Calculations on an O atom (bonded to 3 In and 1 Zn; 2.89 Å from the defect) at interstitial H (charge -1; as H on metal; nearest metals Zn at 1.8 Å, In at 2.0 Å, In at 2.4 Å, Ga at 2.7 Å and Ga at 2.7 Å) in amorphous InGaZnO4 (cooled at 3 K/ps) with r2SCAN meta-GGA (remark: not checked against measurements; a learned potential made the glass; usually not the lowest form at this charge; without the cell's charged background, about 0.2 eV higher per unit of positive charge; with the core hole its sign may differ) yield an initial-state oxygen 1s core-electron binding energy minus its mean value in the film without defects of -0.29 eV and an O 1s binding energy shift in the initial-state approximation, relative to the same atom without the defect of -0.18 eV.